r2SCAN+rVV10//rev-vdW-DF2 run on surface reaction CH₃Cl* → CH₃* + Cl* on the Al-terminated γ-TiAl(110) surface (remark: not checked against measurements; the slab's lower magnetic state isn't used) finished: reaction energy for separately adsorbed reactants and products = -1.28 eV
HSE06 on r2SCAN geometries run on reduced-density amorphous InGaZnO₄ (ρ = 4.75 g cm⁻³), O atom (bonded to 1 In, 1 Ga and 1 Zn; 2.61 Å from the defect) at an O vacancy holding one H (charge -1; as H on metal; the missing O was bonded to 2 In and 1 Ga; nearest metals Ga at 1.9 Å, In at 2.0 Å, In at 2.2 Å, Zn at 3.3 Å and Zn at 3.4 Å) (remark: such values missed their lab check; a learned potential made the glass; the structure isn't a minimum in HSE06; metals trap two of the electrons, and in HSE06 such forms are almost never as stable as charge +1) finished: ¹⁷O quadrupolar coupling constant C_Q = 5.27 MHz